Calculated properties

A Ni substitutional on B (Ni_B) in c-BN was studied in HSE06 hybrid DFT, where its minimum Ni–N interatomic distance in charge state -2 equals 1.82 Å and its displacement of Ni from the lattice site in charge state -2 equals 0.02 Å. Within HSE06 hybrid DFT, a Ni substitutional on Ga (Ni_Ga) in wurtzite GaN [P63mc] is found to have a minimum Ni–N interatomic distance in charge state -1 of 2.00 Å and a displacement of Ni from the lattice site in charge state -1 of 0.06 Å. Within DD-RSH-CAM, a Ni substitutional on Al (Ni_Al) in ScAl7N8 [Cm] (ordered compound, not a random alloy, Wyckoff site 2a, 4 × N at d_avg = 1.91 Å) is found to have a minimum Ni–N interatomic distance in charge state +4 of 1.88 Å, a displacement of Ni from the lattice site in charge state +4 of 0.82 Å, a minimum Ni–N interatomic distance in charge state +1 of 1.85 Å, a displacement of Ni from the lattice site in charge state +1 of 0.64 Å, a minimum Ni–N interatomic distance in charge state 0 of 1.90 Å and a displacement of Ni from the lattice site in charge state 0 of 0.01 Å. Within r2SCAN meta-GGA, Ni in an interstitial position (Ni_i) in wurtzite AlN [P63mc] is found to have a minimum Ni–N interatomic distance in charge state -2 of 2.01 Å. Within DD-RSH-CAM, Ni on Y's site in YAl3N4 [Cm] (an ordered alloy) is found to have a minimum Ni–N interatomic distance in charge state +4 of 1.81 Å, a displacement of Ni from the lattice site in charge state +4 of 0.64 Å, a minimum Ni–N interatomic distance in charge state +3 of 1.84 Å, a displacement of Ni from the lattice site in charge state +3 of 0.65 Å, a minimum Ni–N interatomic distance in charge state +1 of 1.90 Å and a displacement of Ni from the lattice site in charge state +1 of 0.15 Å. Within HSE06 hybrid DFT, a Ni substitutional on In (Ni_In) in InAl7N8 [Cm] (chemically ordered alloy) is found to have a minimum Ni–N interatomic distance in charge state +1 of 1.88 Å, a displacement of Ni from the lattice site in charge state +1 of 0.01 Å, a minimum Ni–N interatomic distance in charge state 0 of 1.92 Å, a displacement of Ni from the lattice site in charge state 0 of 0.02 Å, a minimum Ni–N interatomic distance in charge state -1 of 2.00 Å and a displacement of Ni from the lattice site in charge state -1 of 0.03 Å.